Simulation summary

SevenNet-0 (machine-learned potential) run on C40 TaGe₂ finished: formation enthalpy = -0.26 eV per atom
DFT (LDA) run on orthorhombic intermetallic TiCu₂Ni₃ (space group No. 44) finished: formation enthalpy = -0.16 eV per atom
optPBE-vdW run on orthorhombic lanthanum bismuth telluride La₃Bi₂Te (space group No. 71) (remark: doubtful: it includes the strain energy of another functional's geometry) finished: formation enthalpy = -1.30 eV per atom
hybrid DFT (HSE06) run on tetragonal intermetallic MgTi (space group No. 129) (remark: doubtful: it includes the strain energy of another functional's geometry) finished: formation enthalpy = 0.03 eV per atom
DFT (r2SCAN) run on ScInCrF6 (space group C2) finished: formation enthalpy = -3.13 eV per atom
WC run on A15 W₃Si finished: formation enthalpy = -0.08 eV per atom
hybrid DFT (HSE06) run on tetragonal hafnium zirconium iridium antimonide HfZrIr₂Sb₂ (space group No. 111) finished: formation enthalpy = -0.87 eV per atom
PET-OMat-S (machine-learned potential) run on trigonal Ba₆Na₂PN (space group No. 164) finished: formation enthalpy = -0.36 eV per atom
hybrid DFT (HSE06) run on BeNaAgSiSe4 (space group I-4) finished: formation enthalpy = -0.71 eV per atom
DFT (r2SCAN) run on HfTi3Au4 (space group Fmm2) finished: formation enthalpy = -0.49 eV per atom
DFT-PBEsol run on triclinic Ga₄Al₂PBi₂Sb₃ (space group No. 1) finished: formation enthalpy = -0.05 eV per atom
DFT-PBEsol run on orthorhombic Ag₄Be₂SiGeTe₈ (space group No. 38) finished: formation enthalpy = -0.06 eV per atom